Computed values

SevenNet-0 (machine-learned potential) run on Fe2Pt3 (R-3m), -0.5% biaxial strain parallel to (0001) finished: energy relative to the unstrained cell = 1.579 meV/atom, mean in-plane stress, positive in tension = -3.776 GPa
GGA-PBEsol run on Cd4As2S (P3m1), -3% biaxial strain parallel to (0001) finished: lattice constant a = 4.319 Å, lattice constant c = 11.86 Å, density = 5.474 g/cm³, mean distance to the nearest neighbour = 2.496 Å, shortest distance from As to its first shell of neighbours = 2.464 Å, longest distance from As to its first shell of neighbours = 2.891 Å
MACE-MPA-0 (machine-learned potential) run on ZrSnS4, isolated sheet finished: mean in-plane Young's modulus of the sheet = 64.78 N/m
GGA-PBEsol run on ScTi2FeO6 (R3) (remark: doubtful) finished: calculated band gap = 0.00 eV
GGA-PBE run on rock-salt scandium antimonide, in the ScBi lattice (remark: without LO-TO splitting) finished: top optical phonon = 176 cm-1
r2SCAN+rVV10 run on AsSbSTe2 (R3m), at a pressure of 1 GPa finished: volume = 26.9 Å³/atom
PET-OMat-S (machine-learned potential) run on Nb3VB4 (Pm) finished: bulk modulus = 260 GPa
MACE-MPA-0 (machine-learned potential) run on Fe6CoPtNi2 (P4mm) finished: volume = 12.2 Å³/atom
GGA-PBEsol run on Si2GeO6 (C2), -2% biaxial strain parallel to (001) finished: lattice constant a = 8.483 Å, lattice constant b = 4.823 Å, lattice constant c = 5.564 Å, density = 3.280 g/cm³, mean distance to the nearest neighbour = 1.649 Å, shortest distance from Ge to its first shell of neighbours = 1.756 Å
revPBE run on NaCrSe2 (R-3m) finished: calculated band gap = 0.83 eV
mBJ run on GeSc2SeTe3 (Imm2), at a pressure of 1.5 GPa finished: calculated smallest direct gap = 0.585 eV
r²SCAN run on CaPd2Cd (Fm-3m) finished: density of states within about 0.2 eV of the Fermi level = 0.414 states/eV per atom, mean Fermi velocity = 7.448 10⁵ m/s, elastic constant C11 = 83.86 GPa, elastic constant C12 = 90.03 GPa, elastic constant C44 = 42.93 GPa
PET-MAD-S 1.6 (machine-learned potential) run on beryllium (Be) (P63/mmc), under biaxial strain of +1.6% in the (0001) plane, other dimensions fixed finished: energy relative to the unstrained cell = 4.056 meV/atom, mean in-plane stress, positive in tension = 4.995 GPa
PET-MAD-S 1.6 (machine-learned potential) run on Ga8P3As3Sb2 (Pm) finished: elastic Debye temperature = 331.9 K
r²SCAN run on caesium germanium bromide (CsGeBr3) (R3m), in the CsGeCl3 lattice finished: calculated band gap = 0.40 eV
GGA-PBE run on ordered Sn0.75Si0.25O2 (Cmmm), uniaxial [001] strain of +3%, laterally clamped finished: lowest optical phonon at the zone centre (negative if imaginary) = 121.3 cm⁻¹
HSE run on LaYTaNbO8 (P2) finished: calculated band gap = 5.04 eV
GGA-PBEsol run on GaVC2 (Cm), +3% biaxial strain in the (001) plane (remark: doubtful) finished: hole mass (harmonic mean over directions) = 1.428 m_e
LAK run on ZrAl5C6 (C2/m) finished: density of states within about 0.4 eV of the Fermi level = 0.496 states/eV per atom
GGA-PBEsol run on KBaTiNbO6 (F-43m) (remark: doubtful) finished: hole mass (harmonic mean over directions) = 1.324 m_e
GGA-PBE run on KHfAsCl2 (P-6m2) finished: energy of formation = -1.34 eV/atom
PBE+D4 run on Mg4As2S (P4/mmm) (remark: doubtful: it includes the strain energy of another functional's geometry) finished: energy of formation = -0.59 eV/atom
revPBE run on Sr2AlTaO6 (P4/mmm), +1.2% shear strain between [001] and [100] finished: calculated band gap = 1.14 eV
GGA-PBEsol run on Zr2Mo2C3Si (P63mc), +1.5% [1-100] uniaxial strain finished: density of states within about 0.4 eV of the Fermi level = 0.371 states/eV per atom, energy relative to the unstrained cell = 2.808 meV/atom, uniaxial stress, positive in tension = 4.689 GPa
r²SCAN run on Ni2InBi (Pmm2), at a pressure of 4 GPa finished: calculated band gap = 0.00 eV
DFT-LDA run on MgZn2S3 (Cm), ordered Cm structure finished: volume = 19.7 Å³/atom
PW91 run on ordered Hf0.5Ti0.5O2 (P21212) finished: energy relative to the P4/nbm structure = -9.420 meV/atom
DFT-LDA run on AlBN2 (Pmm2) finished: mean electron mass = 0.48 m_e
PET-OMat-S (machine-learned potential) run on Zr2TaMoC4 (C2/m) finished: bulk modulus = 267 GPa
GGA-PBE run on GeZrO4 (P21/m), -1% [010] uniaxial strain finished: longest distance from Zr to its first shell of neighbours = 2.235 Å, mean transverse strain = 0.063 %
PW91 run on MoN (F-43m) (remark: doubtful: it includes the strain energy of another functional's geometry) finished: energy of formation = -0.12 eV/atom; vs measured: MoN (phase not stated): formation enthalpy = -17 kcal/mol, or -0.369 eV/atom
GGA-PBEsol run on Sn2SiGe3 (P3m1), +1% biaxial strain parallel to (0001) finished: density of states within about 0.2 eV of the Fermi level = 0.058 states/eV per atom, energy relative to the unstrained cell = 1.951 meV/atom, mean in-plane stress, positive in tension = 1.296 GPa